First-principles data

formula & symmetry & case & method & result \\
\hline
Sr2HgN2 & I4/mmm & - & DFT-PBEsol & elastic constant C33 194.4 GPa; elastic constant C44 25.26 GPa; Poisson's ratio (Hill average) 0.265; longitudinal speed of sound in a polycrystal 4.221 km/s; transverse speed of sound in a polycrystal 2.386 km/s; elastic Debye temperature 292.4 K \\
galena (lead sulfide) & Fm-3m & Pmmn before relaxation & r2SCAN+SOC & energy relative to the rocksalt structure -0.75 meV/atom \\
VWN & P4/nmm & - & DFT-PBE & density of states within about 0.2 eV of the Fermi level 0.446 states/eV per atom \\
trigonal lithium niobate & - & - & LAK & hole mass (harmonic mean over directions) 1.894 m_e \\